With ωB97M-V//r2SCAN+rVV10, we obtain for tBuCOOH adsorbed on amorphous HfO2 with 6.7 OH per nm² (coverage 0.84 per nm², intact) (remark: not checked against measurements; one small patch, and a learned potential made the glass; at best metastable, as a reacted form is lower in r2SCAN+rVV10) an adsorption energy, defined as E(adsorbate/surface) − E(surface) − E(free adsorbate) of -1.59 eV.
With ωB97M-V//ωB97X-D3(BJ), we obtain for removal of one neutral hydrogen atom from TaHCl₄⁺ in vacuum to leave TaCl₄⁺ (remark: not checked against measurements) an energy change on dissociation at 0 K of -0.04 eV.
Calculations on the splitting of Ge(OH)₃-OSi(OH)₃ (model cluster for the oxide of SiGe) at its Ge–O bond by HF together with H₃O⁺ in aqueous medium (3 additional explicit water molecules, 1 M preassociated etchant, associative pathway) with PBE0-D3(BJ)/SMD//B3LYP-D4 (remark: this method missed its lab check) yield a Gibbs energy of activation at 25 °C taken as the largest increase from the reactants or any preceding minimum of 32.0 kJ mol⁻¹ and a log₁₀(k_TST/s⁻¹) per bond (25 °C, [preassociated etchant] = 1 M) of 7.2.
With r2SCAN, we obtain for a Zn atom (bonded to 4 O; 3.29 Å from the defect) at an O vacancy (charge 0; the missing O was bonded to 2 Ga and 2 Zn; nearest metals Ga at 1.5 Å, Ga at 1.6 Å, Zn at 2.5 Å, Zn at 3.3 Å and Zn at 3.6 Å) in amorphous InGaZnO4 of low density (5.24 g/cm³) (remark: not checked against measurements; a learned potential made the glass; with the core hole its sign may differ) an initial-state contribution to the Zn 1s binding energy shift from the average over Zn atoms in the defect-free film of 0.31 eV and a Zn 1s binding energy shift without final-state effects, relative to the same atom in the absence of the defect of 0.27 eV.
With RPBE//rev-vdW-DF2, we obtain for CH3NHCH adsorbed on Al/Co-terminated CoAl(110) (remark: the same calculation in rev-vdW-DF2 missed its lab check; some starts fell apart, so it may be short-lived) an E_form (ref. CH₄(g), NH₃(g), H₂(g)) of 2.69 eV.
With LAK on r2SCAN geometries, we obtain for an In atom (bonded to 6 O; 3.49 Å from the defect) at interstitial H (charge +1; as a hydroxyl; nearest metals Ga at 2.4 Å, Zn at 2.4 Å, Ga at 2.6 Å, In at 2.9 Å and Ga at 3.1 Å) in amorphous phase of In-Ga-Zn-O with 1:3:6 cation stoichiometry (remark: such values missed their lab check, which had only other elements; a learned potential made the glass) a ¹¹⁵In C_Q of 242 MHz.
With optB88-vdW//rev-vdW-DF2, we obtain for the (011) surface of TiSi (Pnma) (outer planes as cut: Si2/Si2/Ti2/Ti2 at depths of 0.0/0.6/1.4/2.1 Å, axes: 6.5 × 3.6 × 5.0 Å) (remark: not checked against measurements) a vacuum work function of 5.16 eV.
With HSE06 (relaxed in HSE06), we obtain for O at an interstitial site in amorphous In-Ga-Zn oxide (In:Ga:Zn = 2:1:3 at. ratio) (at a site where it rests at charge 0 as a peroxide ion, with O bonded to In at 2.09 Å, In at 2.19 Å, and O bonded to In at 2.20 Å, Zn at 2.24 Å, Fermi level at the conduction band minimum, against ½O2) (remark: a learned potential made the glass; not checked against measurements, and a related check on crystals missed; one site in one model) an E_f (q = 0) of 0.98 eV, an E_f (q = -1) of 0.18 eV and an E_f (q = -2) of -0.94 eV.
Calculations on a substrate-free layer, 0.67 nm thick, parallel to the (010) plane of NiSi (Pnma) (4 atomic planes, ordered array of 3.5 H adatoms per nm² on the upper surface, at 300 K, current flow in the [100] direction) with PBEsol on rescaled r2SCAN geometries (remark: not checked against measurements) yield a ballistic electrical conductance per unit transverse length of 4.32 G₀/nm, a specific ballistic conductance Gb/A of 0.502 ×10¹⁵ S/m², a ballistic conductance per unit area normalised by its bulk value of 0.768, a conductivity relative to bulk at the same constant relaxation time of 0.477 and a fraction of the adsorbate-free film's ballistic conductance along the same lattice direction of 0.729.
With r2SCAN, we obtain for an O atom (bonded to 1 In and 2 Ga; 3.34 Å from the defect) at interstitial H (charge -1; as a hydroxyl; nearest metals Zn at 2.4 Å, In at 2.7 Å, Ga at 2.7 Å, Zn at 2.7 Å and In at 2.8 Å) in amorphous phase of In-Ga-Zn-O with 1:3:2 cation stoichiometry (remark: such values missed their lab check; a learned potential made the glass; metals trap two of the electrons, and in HSE06 such forms are almost never as stable as charge +1; includes a lasting rearrangement of the glass) a ¹⁷O quadrupolar coupling constant C_Q of 3.84 MHz and an electric field gradient asymmetry parameter of 0.49.
With ωB97M-V//ωB97X-D3(BJ), we obtain for gaseous Sb(CF3)2 (name: bis(trifluoromethyl)antimony) a Sb 5p contribution to the orbital from which the electron is removed in vertical ionisation of 92 % and a √⟨r²⟩ of the orbital emptied upon vertical ionization of 1.6 Å.
With r2SCAN on HSE06 geometries, we obtain for a vacancy on the N sublattice neighboring a C dopant on a Si site (V_N–C_Si) in beta-Si₃N₄ (P6₃/m) (charge 0, spin 1/2, on the N site with 3 Si at a mean 1.73 Å, about Cs symmetry, nucleus: Si with 4 N at 1.72 to 1.76 Å, 2.83 Å from the atom with the most spin, mean of 2 alike) (remark: the isotropic part lacks core polarization) a Fermi-contact hyperfine coupling a for silicon-29 of -44.5 MHz and a ²⁹Si anisotropic hyperfine parameter b (with A∥ = a + 2b) of -2.52 MHz.
With r2SCAN-D4//ωB97X-D3(BJ), we obtain for gas-phase MoF₅⁺ production via e⁻ + Mo(CF₃)F₅ → MoF₅⁺ + CF₃ + 2e⁻ (remark: not checked against measurements) a thermochemical threshold Eth(0 K) of 10.85 eV.
With r2SCAN, we obtain for an In atom (bonded to 6 O; 3.81 Å from the defect) at interstitial H (charge -1; as a hydroxyl; nearest metals Zn at 2.4 Å, Zn at 2.5 Å, In at 2.5 Å, In at 2.6 Å and In at 2.7 Å) in amorphous In-Zn oxide (In:Zn = 1:1) (remark: not checked against measurements; a learned potential made the glass; it may ionize in a larger cell; metals trap two of the electrons, and in HSE06 such forms are almost never as stable as charge +1; includes a lasting rearrangement of the glass; without the cell's charged background, about 0.2 eV higher per unit of positive charge; with the core hole its sign may differ) an initial-state contribution to the In 1s binding energy shift from the average over In atoms in the defect-free film of -0.18 eV and an In 1s binding energy shift without final-state effects, relative to the same atom in the absence of the defect of 0.03 eV.
With scalar-relativistic MP2, we obtain for the nickel–rhenium neutral-atom pair in isolation (b = 0 trajectory on the lowest electronic state found, as a function of relative translational energy) (remark: not checked against measurements; lacks spin-orbit coupling, which matters here; less sure, as one determinant describes the pair poorly) a turning-point distance for a collision energy of 100 eV of 1.065 Å.
Calculations on the gas-phase reaction RuOF3 → RuF3 + O with a collision-limit estimate on PBE0-D3(BJ) with Lindemann falloff (remark: not checked against measurements) yield an upper bound on the rate constant as log10(k/s⁻¹), 300 °C, 100 Pa N₂ of -18.2.
Calculations on an isolated slab with 6 metal-atom layers built from bulk ferroelectric Pca21 ZrO₂ in the (001) orientation (polar axis c, with 1 × (O added as a peroxide) on each face per 27 Å² cell, faces named by its polarization as cut) with r2SCAN+rVV10 (remark: not checked against measurements; the film left that phase as it relaxed, and what it became depends on the search; rough) yield an E(triplet) − E(singlet) of 3.7 eV.
With r2SCAN with HSE06 band edges, we obtain for a Ru dopant on a Ge site (Ru_Ge) in hexagonal GeO₂ (best-case growth conditions for incorporation, μ_Ru = 0 eV and μ_Ge = -1.69 eV with the elemental standard states as zero) (remark: not converged with the cell's size; an unsure finite-size correction; not checked against measurements) a defect formation energy of the +4 charge state for EF at the valence band edge of -2.17 eV and a defect formation energy of the +3 charge state for EF at the valence band edge of -2.25 eV.
With HSE06, we obtain for a Ca dopant on an Al site (Ca_Al) in alpha-Al₂O₃ (overall spin moment 1 μB when the defect charge is 0, 0 μB when it is -1) (remark: such energies were too low in their lab check) a vertical optical emission energy, conduction band to defect, charge 0 before capture of 5.43 eV and a vertical optical ionization energy, hole to the valence band, initial charge state 0 of 2.68 eV.
Calculations on O_i point defect near the interface of a-Al₂O₃ on a-InGa₃Zn₂O₈ (1.6 Å from interface 2 in a-InGa₃Zn₂O₈, bonded to 1 O for q = +2 and to 2 Ga + 1 Zn for q = -2) with r2SCAN (remark: one site in one model; the glass itself may hold the carrier; includes a wider rearrangement of the stack; the same calculation in HSE06 missed its lab check) yield a thermodynamic transition level ε(0/-2) relative to the valence band maximum of amorphous InGa₃Zn₂O₈ of 0.85 eV.
With ωB97M-V/SMD//B3LYP-D4, we obtain for the attack of H₃PO₄(aq) that breaks the Si–N bond of Si(OH)₃-NH₂ (a cluster representing silicon nitride) (1 further explicit water, etchant at 1 mol/L, associative path) (remark: this method missed its lab check; ωB97M-V's Si-N barriers are far below those from measured etch rates) a Gibbs energy of activation at 25 °C taken as the largest increase from the reactants or any preceding minimum of 25.8 kJ mol⁻¹ and a log10(k_Eyring/s⁻¹) per bond at 25 °C with 1 mol/L etchant of 8.3.
Calculations on Ga-As bond oxidation in an aqueous medium with Br₂ as the oxidizing agent (GaAs represented by a GaCl₂(H₂O)-AsH₂ cluster) (stepwise oxidation mechanism, 3 additional explicit waters, etchant concentration 1 mol/L) with ωB97M-V/C-PCM//B3LYP-D4 (remark: this method missed its lab check; the metal has fewer neighbors than in many solids, so may react far more easily than its film; the metal may hold too few waters; ωB97M-V's barriers on metals are below measured ones) yield a Gibbs energy of activation at 25 °C taken as the largest increase from the reactants or any preceding minimum of 98.0 kJ mol⁻¹ and a log10(k_Eyring/s⁻¹) per bond at 25 °C with 1 mol/L etchant of -4.4.
With r2SCAN+rVV10, we obtain for the etch reaction LaCl3(s) + 2 Hacac(g) → LaCl(acac)2(g) + 2 HCl(g) of LaCl₃ (bulk) (P63/m) an overall ΔE per removed atom of 2.66 eV.
With HSE06, we obtain for interstitial Mo in zinc-blende AlAs (F-43m) (remark: a lower state may be missing; this method missed its lab check) a most positive thermodynamically stable charge state of 2 e and a minimum stable charge state of 0.00 e.
Calculations on Ru(cyclo[CH₂CHCHCHCHCH])(CO)₃ on Ru(101̄1) with rev-vdW-DF2 (remark: some starts fell apart, so it may be short-lived) yield a shortest bond between an Ru atom of the adsorbate and an Ru atom of the surface of 2.69 Å, a nearest-neighbour C_ads–Ru_surf distance of 1.99 Å, a nearest-neighbour H_ads–Ru_surf distance of 1.96 Å, a nearest-neighbour O_ads–Ru_surf distance of 2.23 Å, a maximum Ru-C bond length within the adsorbate of 2.23 Å and a largest C-C bond length inside the adsorbate of 1.53 Å.
Calculations on antimony-doped R3m InGaZnO₄ with a dopant concentration of 1.4×10²¹ cm⁻³ (11.1% of the zinc sites) (layered Ga/Zn ordering, periodically repeated neutral impurities, r2SCAN lattice of the pure host crystal, spin-orbit coupling not included) with HSE06 on r2SCAN geometries (remark: not checked against measurements) yield a calculated mean energy of the Sb s level in the gap (above the valence band edge) of 1.80 eV, a calculated bottom of the Sb s level in the gap (above the valence band edge) of 1.73 eV, a calculated top of the Sb s level in the gap (above the valence band edge) of 1.88 eV, a filling of the Sb s level in the gap of 100 % and a share on Sb of the Sb s level in the gap of 32 %.
Calculations on the decomposition of TiNCl* to TiN* and Cl* on the N/Ti-terminated (100) surface of TiN with harmonic transition-state theory on RPBE//rev-vdW-DF2 yield a decadic logarithm of the forward rate coefficient in s⁻¹ at 200 °C of -0.9, a decadic logarithm of the forward rate coefficient in s⁻¹ at 300 °C of 1.4, a decadic logarithm of the forward rate coefficient in s⁻¹ at 400 °C of 3.1 and a log10 of the site-normalized backward rate constant in s⁻¹ at unit coverages, 300 °C of 10.7.
Calculations on IrSi thermal ALD (IrCl₃ → SiH₄ → H₂ pulse sequence) on IrSi(011) (Si-terminated, b < a < c) (doses: 10 Pa for 2 s then 100 Pa for 10 s then 100 Pa for 10 s, with 5 s purges) with a mean-field microkinetic model on RPBE//rev-vdW-DF2 (worse than guessing on published processes) (remark: this model missed its lab check; growth from the precursor alone may be false; some by-products' volatility is assumed; saturation is unsure, as dense layers rebuild the surface; unlimited, CVD-like growth from an endless supply of gas, off the film's composition) yield a net areal density of Ir atoms added per cycle at 400 °C of 84000 atoms/nm² and a net areal density of Si atoms added per cycle at 400 °C of 1500 atoms/nm².
Calculations on a surface O atom (bonded to Si, and to Mo of the adsorbate; 0.1 Å above the adsorbate-free surface's top heavy atom) beside the adsorbed product of the step O-MoOCl3* + NH3 → O-MoOCl2(NH2)* + HCl (earlier: MoOCl4 binds at O-H and loses Cl as HCl) on (101) surface of α-cristobalite SiO₂ with a single-silanol density of 4.9 nm⁻² (adsorbed at an areal density of 0.61/nm²) with PBEsol ΔSCF on r2SCAN+rVV10 geometries (remark: its lab check passed, but had no case like this; the product may have lower forms) yield an EB(O 1s) (adsorbate-free surface E_vac = 0, calibrated to one experimental line) of 537.35 eV and an O 1s chemical shift referenced to the substrate's own O 1s line of -0.59 eV.
With ωB97M-V//ωB97X-D3(BJ), we obtain for the gas-phase dissociation Al(OH)3 → Al(OH)2 + OH (remark: not checked against measurements) a bond dissociation energy (BDE) at 0 K of 5.56 eV.
With r2SCAN+rVV10, we obtain for tetragonal P42/nmc Hf₀.₅Zr₀.₅O₂ with Ge substituting 6.25% of the cations (+2% biaxial strain relative to the polar phase's (111) plane, lowest-energy orientation for this phase, one Hf₁₅Zr₁₅Ge₂O₆₄ SQS cell) (remark: the tetragonal cell is distorted, and is tetragonal only on average) an effective coordination number of germanium of 4.0, an average bond length of Ge of 1.793 Å, an effective coordination number of hafnium of 6.2, an average bond length of Hf of 2.117 Å, an effective coordination number of zirconium of 6.6 and an average bond length of Zr of 2.148 Å.
With ωB97M-V/C-PCM//B3LYP-D4 with no outer waters, we obtain for the aqueous-phase reaction of [Au(H₂O)₂]⁺ with C₂H₃O₂⁻ giving [Au(C₂H₃O₂)(H₂O)] + H₂O (ligand, in any protonation state: acetate) (remark: the same calculation in ωB97M-V/SMD missed its lab check) a log10 of the stability constant at 25 °C of 14.4.